According to GFN1-xTB (tight binding), cubic GaP (under biaxial strain of -1.2% in the (001) plane) has a strain-induced change in total energy of 2.212 meV atom⁻¹ and an average in-plane stress (σ<sub>xx</sub> + σ<sub>yy</sub>)/2 (tensile > 0) of -1.343 GPa.
At the PBEsol level, w-BN (uniaxial [1-100] strain of -1%) shows a strain-induced change in total energy of 1.710 meV atom⁻¹ and an axial stress under uniaxial loading (tensile positive) of -9.315 GPa.
At the PET-MAD-S 1.6 (machine-learned potential) level, TiCuRbN<sub>2</sub> (P-4m2) (uniaxial [100] strain of +1.5%) shows a strain-induced change in total energy of 1.091 meV atom⁻¹ and an axial stress under uniaxial loading (tensile positive) of 1.577 GPa.
According to PET-OMAD-S (machine-learned potential), SnHfPb<sub>2</sub>O<sub>6</sub> (Pmm2) (+1.6% [100] uniaxial strain, lateral dimensions fixed) has a strain-induced change in total energy of 2.637 meV atom⁻¹ and an axial stress under uniaxial loading (tensile positive) of 3.744 GPa.
According to PBE, a sheet of GeBi2STe3 (+1.5% uniaxial strain in its plane, at right angles to a shortest lattice vector) has a strain-induced change in total energy of 1.164 meV atom⁻¹ and a uniaxial stress as force per unit width (positive for tension) of 1.097 N/m.
At the PBEsol level, ordered SnS<sub>1.25</sub>Se<sub>0.75</sub> (Cm) (under biaxial strain of -1% in the (001) plane) shows a strain-induced change in total energy of 1.492 meV atom⁻¹ and an average in-plane stress (σ<sub>xx</sub> + σ<sub>yy</sub>)/2 (tensile > 0) of -0.950 GPa.
According to PBE+D3, Bi<sub>4</sub>AsTe<sub>4</sub>I (C2/m) (under biaxial strain of +2% in the (100) plane) has a strain-induced change in total energy of 5.042 meV atom⁻¹ and an average in-plane stress (σ<sub>xx</sub> + σ<sub>yy</sub>)/2 (tensile > 0) of 1.152 GPa.
According to PET-OMat-S+D3(BJ) (machine-learned potential), rock-salt ScN (under biaxial strain of +3.6% in the (001) plane) has a strain-induced change in total energy of 36.81 meV atom⁻¹ and an average in-plane stress (σ<sub>xx</sub> + σ<sub>yy</sub>)/2 (tensile > 0) of 13.39 GPa.
At the PET-OMAD-S+D3(BJ) (machine-learned potential) level, VCu<sub>3</sub>Se<sub>2</sub>S<sub>2</sub> (Cmm2) (under biaxial strain of +1.2% in the (010) plane) shows a strain-induced change in total energy of 1.380 meV atom⁻¹ and an average in-plane stress (σ<sub>xx</sub> + σ<sub>yy</sub>)/2 (tensile > 0) of 1.003 GPa.
According to PET-OMat-S (machine-learned potential), L12 Al<sub>3</sub>Sc (under biaxial strain of +0.75% in the (001) plane) has a strain-induced change in total energy of 1.093 meV atom⁻¹ and an average in-plane stress (σ<sub>xx</sub> + σ<sub>yy</sub>)/2 (tensile > 0) of 1.333 GPa.
At the PET-OMat-S (machine-learned potential) level, cubic BaZrO3 (Pm-3m) (-1% uniaxial strain along [111]) shows a strain-induced change in total energy of 0.995 meV atom⁻¹ and an axial stress under uniaxial loading (tensile positive) of -2.131 GPa.
At the PBE level, AgLi<sub>3</sub>Cl<sub>3</sub>Br (I4mm) (uniaxial [110] strain of +1%) shows a strain-induced change in total energy of 0.221 meV atom⁻¹ and an axial stress under uniaxial loading (tensile positive) of 0.341 GPa.
At the PET-OMat-S (machine-learned potential) level, SnZnO<sub>3</sub> (C2/m) (uniaxial [001] strain of +1.5%) shows a strain-induced change in total energy of 1.064 meV atom⁻¹ and an axial stress under uniaxial loading (tensile positive) of 1.813 GPa.
At the PBE level, a two-dimensional structure of GeBiInTe<sub>4</sub> (isotropic in-plane strain of -0.5%) shows a strain-induced change in total energy of 0.440 meV atom⁻¹ and an average in-plane stress (tensile positive) of -0.516 N/m.
According to SevenNet-l3i5 (machine-learned potential), WTeMo<sub>2</sub>O<sub>12</sub> (I4mm) (under biaxial strain of +1% in the (001) plane) has a strain-induced change in total energy of 4.319 meV atom⁻¹ and an average in-plane stress (σ<sub>xx</sub> + σ<sub>yy</sub>)/2 (tensile > 0) of 4.738 GPa.
According to PBEsol, anti-Ruddlesden-Popper Ca<sub>4</sub>Sb<sub>2</sub>O (under biaxial strain of -2% in the (001) plane) has a strain-induced change in total energy of 8.259 meV atom⁻¹ and an average in-plane stress (σ<sub>xx</sub> + σ<sub>yy</sub>)/2 (tensile > 0) of -2.687 GPa.